Simulation summary

BiCl$_{6}$Lu (R3) / DFT (PBEsol) / net magnetic moment μ 0.00 μB/atom
AgBi$_{3}$PbTe$_{3}$ (Pm$\bar{3}$m) / r2SCAN+rVV10 / net magnetic moment μ 0.00 μB/atom
Bi$_{2}$O$_{5}$Te (P1) / r2SCAN+rVV10 / net magnetic moment μ 0.00 μB/atom
brenkite (CCa$_{2}$F$_{2}$O$_{3}$) / DFT (r2SCAN) / net magnetic moment μ 0.00 μB/atom
Hf$_{2}$O$_{6}$RbY (C2/m) / r2SCAN0 / net magnetic moment μ 0.00 μB/atom
Ba$_{3}$OSi (R$\bar{3}$c) / DFT (r2SCAN) / net magnetic moment μ 0.00 μB/atom
GaMgZn (P6$_{3}$mc) / DFT (r2SCAN) / net magnetic moment μ 0.00 μB/atom
Mo$_{6}$O$_{20}$Zr (C2) / rev-vdW-DF2 / net magnetic moment μ 0.00 μB/atom
As$_{4}$CdSn$_{2}$Zn (I$\bar{4}$) / rev-vdW-DF2 / net magnetic moment μ 0.00 μB/atom
NiSb$_{2}$Ti (P$\bar{3}$m1) / DFT (PBEsol) / net magnetic moment μ 0.00 μB/atom
AlAs$_{2}$KMg (P2/m) / hybrid DFT (HSE06) / net magnetic moment μ 0.00 μB/atom
CHf$_{2}$N (P6$_{3}$/mmc) / DFT (r2SCAN) / net magnetic moment μ 0.00 μB/atom
LiZrAs (P63/mmc) / DFT (r2SCAN) / net magnetic moment μ 0.00 μB/atom
CNRe$_{6}$ (P$\bar{6}$m2) / DFT (r2SCAN) / net magnetic moment μ 0.00 μB/atom
K2NaTaSe2S2 (Fmm2) / r2SCAN+rVV10 / net magnetic moment μ 0.00 μB/atom
Nd2BeO4 (P21/c) / DFT (r2SCAN) (remark: 4f moments left out) / net magnetic moment μ 0.00 μB/atom
neodymium orthoborate (R$\bar{3}$c) / DFT (r2SCAN) (remark: 4f moments left out) / net magnetic moment μ 0.00 μB/atom
CaLaNaO$_{6}$Zn$_{3}$ (P2$_{1}$2$_{1}$2$_{1}$) / DFT (r2SCAN) / net magnetic moment μ 0.00 μB/atom
CrRh$_{3}$ (P6$_{3}$/mmc) / DFT (r2SCAN) / net magnetic moment μ 0.00 μB/atom
magnesium tetraphosphide (P4$_{1}$2$_{1}$2) / r2SCAN+rVV10 / net magnetic moment μ 0.00 μB/atom
Al$_{2}$InSb$_{3}$ (P$\bar{4}$m2) / r2SCAN+rVV10 / net magnetic moment μ 0.00 μB/atom
CsP$_{2}$ScSe$_{6}$ (P312) / r2SCAN+rVV10 / net magnetic moment μ 0.00 μB/atom
Cs6Rb2AuTl6In5 (R-3c) / r2SCAN+rVV10 / net magnetic moment μ 0.00 μB/atom
B1 radium sulfide / DFT (r2SCAN) / net magnetic moment μ 0.00 μB/atom
Hg$_{2}$PoS (I$\bar{4}$2d) / r2SCAN+rVV10 / net magnetic moment μ 0.00 μB/atom
lutetium tungstate (Pm) / DFT (r2SCAN) / net magnetic moment μ 0.00 μB/atom
CsMg3GeSb (P4/nmm) / hybrid DFT (HSE06) / net magnetic moment μ 0.00 μB/atom
ordered Ge$_{0.875}$Si$_{0.125}$ (P$\bar{4}$3m) / DFT (r2SCAN) / net magnetic moment μ 0.00 μB/atom
scandium monocarbide (P$\bar{6}$2m) / DFT (r2SCAN) / net magnetic moment μ 0.00 μB/atom
Mo$_{2}$Ru (I4/mmm) / DFT (r2SCAN) (remark: the magnetic order is undecided) / net magnetic moment μ 0.00 μB/atom
Hg$_{3}$MoO$_{6}$ (Ia$\bar{3}$) / r2SCAN+U / net magnetic moment μ 0.00 μB/atom
ordered Cs$_{0.5}$K$_{0.5}$I (P4/mmm) / r2SCAN+rVV10 / net magnetic moment μ 0.00 μB/atom